Computed values

* CaZnVO4 (space group Imma): SOGGA (remark: doubtful: the cell and its end members may not have kept one structure) formation energy referenced to the Fd-3m phases of Ca₂VO₄ and Zn₂VO₄ 10.10 meV/atom